Calculated properties

isolated HfO₂(011) slab of 8 cation layers cleaved from the bulk polar orthorhombic Pmn21 phase, Miller indices based on a 3.4 × 5.1 × 3.8 Å unit cell, unpassivated, surfaces named according to the polarization before relaxation by r²SCAN on r²SCAN+rVV10 geometries (remark: not checked against measurements; the film left that phase as it relaxed, and what it became depends on the search; the phase may yet survive in DFT; a lower form may have been missed) -> surface excess energy per unit area relative to the parent crystal, averaged over both sides 0.691 J/m², energy measured from that of the bulk P21/c monoclinic structure 242.2 meV per cation, vacuum-level shift on going from the negatively to the positively polarised face 0.00 eV
a free-standing (001) film of 6 cation layers cut from polar orthorhombic (Pca21) ZrO2, polar axis c, with 1 HF taken up on each face per 27 Å² cell, faces named by its polarization as cut by PBEsol on r²SCAN+rVV10 geometries (remark: not checked against measurements; the film left that phase as it relaxed, and what it became depends on the search) -> surface excess energy per unit area relative to the parent crystal and gaseous HF at 0 K, averaged over both sides 0.039 J/m², formation energy relative to monoclinic P21/c bulk and gas-phase HF at 0 K 63.1 meV per cation